DFT results

Formula & Symmetry & Theory & Result \\
\hline
Ca₂PtAl & No. 160 & r²SCAN+rVV10 & reflectance (450 nm) 53 %; reflectance (550 nm) 56 %; reflectance (633 nm) 63 %; reflectance (650 nm) 64 % \\
full-Heusler Ni2HfSn & Fm-3m & r²SCAN & unscreened plasma energy of free electrons 4.14 eV; lowest plasmon 17.80 eV; sunlight absorbed by an opaque piece 52 %; daylight through a 10 nm film 28 %; mean interband ε2 from 800 to 2500 nm 19 \\
LaSc5In6 & Immm & r²SCAN & electrons per atom (filled shells, In 5s) 1.2; band centre from the Fermi level (filled shells, In 5s) -5.96 eV; electrons per atom (filled shells, In 5p) 2.3; band centre from the Fermi level (filled shells, In 5p) -2.52 eV \\
BaMg₂Pt₃ & No. 191 & r²SCAN & permittivity at 633 nm (ε1) -7.9; permittivity at 633 nm (ε2) 13 \\